Simulation summary

Crystal & Space group & Case & expt. & Theory & Remark & Result \\
\hline
Fe4PdNi5 & Pmmm & (110) surface, 6.1 Å film & - & EAM (force field) & - & specific surface energy 1.54 J/m² \\
Fe5Al4Si & P4/mmm & - & - & DFT-r2SCAN & doubtful: it relaxed to a cell whose proportions differ from the given one's by over 8% & formation enthalpy -0.22 eV/atom \\
monoclinic TaSn$_{3}$S$_{4}$Se$_{4}$ & Pm, monoclinic & - & - & HSE06+D3(BJ) & - & density of states within about 0.4 eV of the Fermi energy 0.184 states/eV per atom \\
orthorhombic WCrB & Pnma, orthorhombic & (001) facet, 10.6 Å thick & - & rMGGAC & - & density of states within about 0.2 eV of the Fermi energy 0.598 states/eV per atom \\
Pb5S2Se2Te & Cm & neutral Se vacancy (site 2 of 2), 30-atom cell, from the pure elements & - & r²SCAN+rVV10 & doubtful: it includes the strain energy of another functional's geometry & formation enthalpy 2.69 eV \\
Sc2CoSiGe & C2/m & (010) surface, 5.9 Å film & - & DFT-r2SCAN & - & mean distance to the closest neighbouring atom 2.443 Å; distance between the top and bottom atomic planes of the slab 4.127 Å; smallest interatomic separation 2.136 Å \\
Ti12Al6C5N & P-31m & - & - & DFT-PBEsol & - & formation enthalpy -0.86 eV/atom \\
CuAgBa2Te2F2 & P-4m2, tetragonal & neutral tellurium vacancy defect, 32-atom cell, μi = μi(pure element) & - & r²SCAN+rVV10 & doubtful: it includes the strain energy of another functional's geometry & formation enthalpy 2.24 eV \\
L21 FeCo$_{2}$Ge & - & arsenic on the cobalt site (As$_\text{Co}$), on 1 of 16 sublattice sites & - & PBEsol+DMFT & - & max. long-lived d moment (PM state) 2.557 μB; maximum equal-time d-shell moment 2.748 μB \\
scheelite-type calcium molybdenum oxide & - & hafnium on the calcium site (Hf$_\text{Ca}$), on 1 of 4 sublattice sites & - & DFT-r2SCAN & doubtful: the result may have an error that comes from the set-up or the analysis & maximum site-projected spin moment 0.473 μB \\
tetragonal HfTiMoPd & P4mm, tetragonal & (110) facet, 9.1 Å thick & - & BLYP & - & workfunction 3.94 eV \\
L21 ZrPd$_{2}$In & - & (110) facet, 9.2 Å thick & bulk ZrPd2In (Heusler, Fm-3m): band gap 0 eV (a metal, no gap) & DFT-r2SCAN & - & calculated band gap 0.00 eV \\
MgPd4Sb & C2/m & neutral Mg vacancy, 36-atom cell & - & DFT-PBEsol & - & density of states within about 0.4 eV of the Fermi energy 0.421 states/eV per atom \\
orthorhombic ScBiO$_{4}$ & Cmmm, orthorhombic & yttrium on the scandium site (Y$_\text{Sc}$), on 1 of 4 sublattice sites & - & PET-OMat-S+D3(BJ) (machine-learned potential) & - & substitution energy E$_{sub}$ -0.10 eV \\
Rh7Ge & Pmm2 & - & - & DFT-r2SCAN & - & average volume per atom 13.8 A^3/atom \\
Pt4PdAu & P4/mmm & (110) surface, 7.9 Å film & - & DFT-r2SCAN & - & specific surface energy 1.85 J/m² \\
trigonal Ti$_{6}$NO$_{2}$ & P$\bar{3}$1m, trigonal & (11$\bar{2}$0) facet, 10.2 Å thick & - & DFT-PBEsol & - & specific surface energy 2.80 J/m² \\
NaAgGaAlO4 & I-4 & - & - & RPA@r²SCAN & doubtful: it includes the strain energy of another functional's geometry & formation enthalpy -2.11 eV/atom \\
orthorhombic Mg$_{2}$OS & Pmmn, orthorhombic & neutral hydrogen at an interstitial site (H$_\text{i}$), 32-atom cell, μ$_{i}$ = μ$_{i}$(pure element) & - & DFT-r2SCAN & - & formation enthalpy 3.96 eV \\
orthorhombic YIrSi & Pnma, orthorhombic & (010) facet, 8.4 Å thick & - & r²SCAN+SOC & - & workfunction 3.72 eV \\
rhombohedral Sc$_{4}$C$_{2}$F & R$\bar{3}$m, rhombohedral & (11$\bar{2}$0) facet, 6.6 Å thick & - & HISS & - & calculated band gap 0.00 eV \\
trigonal HfTi$_{3}$Al$_{2}$C$_{2}$ & P3m1, trigonal & niobium on the titanium site (Nb$_\text{Ti}$) (site 3 of 3), on 1 of 12 sublattice sites & - & rev-vdW-DF2 & - & density of states within about 0.4 eV of the Fermi energy 0.380 states/eV per atom \\
tetragonal RbMnCl$_{2}$Br & I4/mcm, tetragonal & - & - & DFT (LDA) & - & maximum site-projected spin moment 4.650 μB \\
orthorhombic HfBi$_{3}$ & Cmcm, orthorhombic & - & - & PET-OMat-S (machine-learned potential) & - & G$_{H}$ 22.87 GPa; Young's modulus E in the Hill approximation 60.29 GPa; polycrystalline Poisson's ratio ν (Hill average) 0.318; speed of sound (longitudinal, polycrystalline) 2.707 km s⁻¹; polycrystalline transverse sound velocity 1.397 km s⁻¹; elastic Debye temperature θ$_{D}$ 152.4 K \\